Computed values

With r2SCAN+rVV10, we obtain for hydroxylated m-HfO2(-111) (2.3 nm⁻² terminal OH, 2.3 nm⁻² bridging OH) with 6.1 nm⁻² adsorbed HF (surface area of 1.31 nm² per cell) (remark: a rebuilt layer, which a real surface needn't reach) an avg. Bader partial charge, added F on 1 Hf of -0.78 e and a ⟨d(F–Hf)⟩ for added F bonded to 1 Hf of 2.041 angstrom.
Calculations on hydroxylated α-Al2O3(0001) (15.3 μ-OH nm⁻²) after Cl-for-OH substitution at 15.3 nm⁻² (surface area of 1.37 nm² per cell) with r2SCAN+rVV10 (remark: a rebuilt layer, which a real surface needn't reach) yield an avg. Bader partial charge, added Cl on 2 Al of -0.84 e and a ⟨d(Cl–Al)⟩ for added Cl bonded to 2 Al of 2.322 angstrom.
Calculations on (2×1) Si(100) with H on every dimer atom, one each, plus 0.8 adsorbed HCl per nm² (surface area of 1.18 nm² per cell) with r2SCAN+rVV10 (remark: a rebuilt layer, which a real surface needn't reach) yield an avg. Bader partial charge, added Cl on 1 Si of -0.78 e and a ⟨d(Cl–Si)⟩ for added Cl bonded to 1 Si of 2.084 angstrom.